First-principles data

PBEsol+DMFT predicts that La2CoGaSb (P4/mmm) has a largest long-lived d-shell local moment in the paramagnetic state of 0.025 μB, a largest instantaneous d-shell magnetic moment of 1.364 μB and a m*/m$_{band}$ of 1.054.